First-principles data

Crystal	Space group	System	Functional	Remark	Result
Si (elemental silicon)	-	Ru_i, total magnetic moment 1 μB for q = +1 and 2 μB for q = 0	DD-r²SCAN	from an extrapolated curve; such barriers missed their lab check, and real ones can be far lower	classical hole-capture energy barrier from the crossing of the configuration-coordinate curves, initial charge 0 0.02 eV
monoclinic HfO2	P21/c	W on Hf's site next to interstitial H, net spin 0 μB at charge +3 and 1 μB at charge +2	DD-r²SCAN	the pair isn't bound at some charges; from an extrapolated curve; such barriers missed their lab check, and real ones can be far lower	height of the crossing point above the initial-state minimum in the configuration coordinate diagram, electron capture at q = +3 1.84 eV
InGaZnO4 (indium gallium zinc oxide)	P2/m, #10	Si_Ga–V_In center, cations ordered, In site, first shell of 6 O with mean distance 2.19 Å, m_tot = 1 μB at q = -1 and 0 μB at q = -2	DD-r²SCAN	such barriers missed their lab check, and real ones can be far lower	height of the crossing point above the initial-state minimum in the configuration coordinate diagram, electron capture at q = -1 0.13 eV; activation barrier for capture of an electron at charge -1, Marcus model 0.16 eV; Marcus activation energy for hole capture by the defect in charge state -2 0.09 eV
4H-carborundum	-	B_C–V_Si center, on the hexagonal site of Si and the quasi-cubic site of C, magnetic moment 1 μB at charge +2 and 0 μB at charge +1, metastable configuration at charge +1	r²SCAN	it has rearranged away from the named sites; a lower state was found; one charge is never the lowest (negative U); the same atoms are lower as another defect; from an extrapolated curve; such barriers missed their lab check, and real ones can be far lower	height of the crossing point above the initial-state minimum in the configuration coordinate diagram, electron capture at q = +2 1.82 eV
monoclinic gallia	-	S_O–V_O center, O sites: CN = 3 to Ga, d_avg = 1.91 Å, and CN = 4 to Ga, d_avg = 2.01 Å, M = 0 μB (q = +2), 1 μB (q = +1), metastable at q = +1	DD-r²SCAN	one charge is never the lowest (negative U); the host also self-traps holes; such barriers missed their lab check, and real ones can be far lower	classical hole-capture energy barrier from the crossing of the configuration-coordinate curves, initial charge +1 2.36 eV
HfZrO4 (hafnium zirconate)	Pc, #7	Ga_Hf–V_O center, O position, neighbour shell 2 Hf + 1 Zr averaging 2.11 Å, spin moment 0 μB at q = +1, 1 μB at q = 0, metastable at q = +1	DD-r²SCAN	one charge is never the lowest (negative U); the host also self-traps holes; such barriers missed their lab check, and real ones can be far lower	classical hole-capture energy barrier from the crossing of the configuration-coordinate curves, initial charge 0 1.64 eV; Marcus activation energy for hole capture by the defect in charge state 0 1.77 eV
GaN (gallium mononitride)	-	Fe_Ga–V_N center, total magnetic moment 5 μB for q = +3 and 4 μB for q = +2, metastable configuration at q = +2	HSE06	such barriers missed their lab check, and real ones can be far lower	classical hole-capture energy barrier from the crossing of the configuration-coordinate curves, initial charge +2 0.12 eV; Marcus activation energy for hole capture by the defect in charge state +2 0.12 eV
alpha-quartz silicon(IV) oxide	-	Al_Si–C_Si center, total magnetic moment 2 μB for q = +1 and 1 μB for q = 0	DD-r²SCAN	the carrier changes its orbital on the way; from an extrapolated curve; such barriers missed their lab check, and real ones can be far lower	classical hole-capture energy barrier from the crossing of the configuration-coordinate curves, initial charge 0 0.06 eV
anatase TiO2	I41/amd	Co on Ti's site, net spin 3 μB at charge +2 and 2 μB at charge +1, in a metastable form at charge +2	DD-r²SCAN	the same atoms are lower as another defect; from an extrapolated curve; such barriers missed their lab check, and real ones can be far lower	height of the crossing point above the initial-state minimum in the configuration coordinate diagram, electron capture at q = +2 1.36 eV; activation barrier for capture of an electron at charge +2, Marcus model 1.14 eV
rutile tin(IV) oxide	P4_2/mnm, #136	Cu_Sn, total magnetic moment 3 μB for q = 0 and 2 μB for q = -1	DD-r²SCAN	the spin is unsure; the carrier changes its orbital on the way; from an extrapolated curve; such barriers missed their lab check, and real ones can be far lower	classical hole-capture energy barrier from the crossing of the configuration-coordinate curves, initial charge -1 0.02 eV
alpha-Al2O3	R-3c	F on O's site next to interstitial H, net spin 1 μB at charge +1 and 0 μB at charge 0	r²SCAN	one charge is never the lowest (negative U); one vibration describes it poorly; from an extrapolated curve; such barriers missed their lab check, and real ones can be far lower	classical hole-capture energy barrier from the crossing of the configuration-coordinate curves, initial charge 0 0.02 eV
monoclinic ZrO2	P21/c	Ni on Zr's site, net spin 1 μB at charge -1 and 2 μB at charge -2	r²SCAN	the host also self-traps holes; from an extrapolated curve; such barriers missed their lab check, and real ones can be far lower	classical hole-capture energy barrier from the crossing of the configuration-coordinate curves, initial charge -2 0.03 eV